Simulation summary

BaS<sub>2</sub>Sn (P2<sub>1</sub>/c) by r²SCAN+rVV10 -> crystallographic density D<sub>x</sub> 4.74 g/cm3, cohesive energy 4.45 eV atom⁻¹; vs experiment: density 4.65 g/cm³ (monoclinic, calculated from X-ray cell)
Be<sub>3</sub>Tc (P6<sub>3</sub>/mmc) by GGA-PBE -> net magnetization 0.00 μB/atom